DFT results

r2SCAN+rVV10 gives one Kr atom in porous low-k organosilicate glass (SiCOH) with two methyl groups per three Si atoms (simulated as Si27C18O45H54) (at the saddle point of the hop through one cell's limiting aperture, centered 2.49 Å from the closest atom of the undeformed glass, nearest contact Kr–H 2.95 Å) (remark: the glass is a bond-switching model) a harmonic wavenumber of the guest with the glass held still (highest mode) of 80 cm-1 and a harmonic wavenumber of the guest with the glass held still (2nd highest mode) of 40 cm-1.
r2SCAN+rVV10 predicts that one Cl2 molecule in hydrogenated amorphous silicon carbonitride (a-SiCN:H, 39 at.% H, Si36N22C28H54 cell) (static structure, most stable location in one simulation box, center-to-nearest-atom distance in undisturbed glass: 2.69 Å, shortest contact: Cl···H 2.37 Å) (remark: the glass is a bond-switching model; for the intact gas, which may also react with the glass) has a harmonic wavenumber of the guest with the glass held still (highest mode) of 500 cm-1, a harmonic wavenumber of the guest with the glass held still (2nd highest mode) of 110 cm-1, a harmonic wavenumber of the guest with the glass held still (3rd highest mode) of 110 cm-1, a harmonic wavenumber of the guest with the glass held still (4th highest mode) of 90 cm-1, a harmonic wavenumber of the guest with the glass held still (5th highest mode) of 70 cm-1 and a harmonic wavenumber of the guest with the glass held still (6th highest mode) of 60 cm-1.
r2SCAN+rVV10 predicts that one NH3 molecule in hydrogen-free a-SiOC containing 9 at.% carbon (Si42C10O64 cell) (at one cell's bottleneck, in a ring of 9 Si, 2 C and 7 O atoms, centred 1.71 Å from the nearest atom of the undisturbed glass, closest contact N to Si 1.90 Å, at the transition state) (remark: the glass is a bond-switching model; for the intact gas, which may also react with the glass) has a harmonic wavenumber of the guest with the glass held still (highest mode) of 3470 cm-1, a harmonic wavenumber of the guest with the glass held still (2nd highest mode) of 3430 cm-1, a harmonic wavenumber of the guest with the glass held still (3rd highest mode) of 3350 cm-1, a harmonic wavenumber of the guest with the glass held still (4th highest mode) of 1640 cm-1, a harmonic wavenumber of the guest with the glass held still (5th highest mode) of 1620 cm-1 and a harmonic wavenumber of the guest with the glass held still (6th highest mode) of 1400 cm-1.
r2SCAN+rVV10 gives one Ar atom in amorphous hydrogenated silicon carbide (a-SiC:H) containing 42 at.% hydrogen (Si40C44H60 model) (static structure, most stable location in one simulation box, center-to-nearest-atom distance in undisturbed glass: 2.14 Å, shortest contact: Ar···H 2.22 Å) (remark: the glass is a bond-switching model) a harmonic wavenumber of the guest with the glass held still (highest mode) of 180 cm-1, a harmonic wavenumber of the guest with the glass held still (2nd highest mode) of 140 cm-1 and a harmonic wavenumber of the guest with the glass held still (3rd highest mode) of 100 cm-1.
r2SCAN+rVV10 gives one CO2 molecule in Si30C10O55H30 supercell representing OSG (SiCOH) with 1 terminal methyl per 3 Si (static structure, most stable location in one simulation box, center-to-nearest-atom distance in undisturbed glass: 3.04 Å, shortest contact: O···H 2.82 Å) (remark: the glass is a bond-switching model) a harmonic wavenumber of the guest with the glass held still (highest mode) of 2410 cm-1, a harmonic wavenumber of the guest with the glass held still (2nd highest mode) of 1350 cm-1, a harmonic wavenumber of the guest with the glass held still (3rd highest mode) of 640 cm-1, a harmonic wavenumber of the guest with the glass held still (4th highest mode) of 640 cm-1, a harmonic wavenumber of the guest with the glass held still (5th highest mode) of 80 cm-1 and a harmonic wavenumber of the guest with the glass held still (6th highest mode) of 60 cm-1.
r2SCAN+rVV10 predicts that one Kr atom in densified form of amorphous SiO2 (at the saddle point of the hop through one cell's limiting aperture, a ring window of 8 Si and 8 O atoms, centered 1.84 Å from the closest atom of the undeformed glass, nearest contact Kr–O 2.57 Å) (remark: the glass is a bond-switching model) has a harmonic wavenumber of the guest with the glass held still (highest mode) of 200 cm-1 and a harmonic wavenumber of the guest with the glass held still (2nd highest mode) of 130 cm-1.
r2SCAN+rVV10 predicts that one Ar atom in hydrogenated amorphous silicon, with 10% H (modelled as H12Si108) (at one cell's bottleneck, in a ring of 12 Si atoms, centred 1.52 Å from the nearest atom of the undisturbed glass, closest contact Ar to H 2.39 Å, at the transition state) (remark: a learned potential made the glass; bonds of the glass change) has a harmonic wavenumber of the guest with the glass held still (highest mode) of 190 cm-1 and a harmonic wavenumber of the guest with the glass held still (2nd highest mode) of 170 cm-1.
r2SCAN+rVV10 gives one Kr atom in amorphous Si28B6P4O75 (BPSG, 3 B : 2 P : 14 Si) (transition state for passage through the bottleneck of one cell (ring of 5 Si, 2 P and 7 O), centred 0.89 Å from the nearest atom of the undeformed glass, tightest contact Kr to O at 2.79 Å) (remark: the glass is a bond-switching model; bonds of the glass change; counted from a lower form of the glass) a harmonic wavenumber of the guest with the glass held still (highest mode) of 170 cm-1 and a harmonic wavenumber of the guest with the glass held still (2nd highest mode) of 130 cm-1.